DFT results

Formula	System	Theory	Greatest force pulling the GeCl back [eV/Å]	Rise of the GeCl at the greatest force [Å]	Angle of its flight from the normal (as the GeCl comes clear) [degrees]	Kinetic energy of its lateral motion (as the GeCl comes clear) [eV]	Kinetic energy of its rotation and vibration (as the GeCl comes clear) [eV]	Kinetic energy of the slab (as the GeCl comes clear) [eV]
Cl-Ge(111) with one Ge-Cl bond on each topmost Ge atom	recoil ejection of GeCl from the surface, kick along the outward normal to the group GeCl as a whole, which has 3 Ge-Ge bonds to the surface and whose Ge lies 2.16 Å below the highest atom, 1.25 nm² cell at 0 K, one trajectory after a recoil of 5.81 eV	r2SCAN molecular dynamics	3.27	1.04	6	0.01	0.03	0.93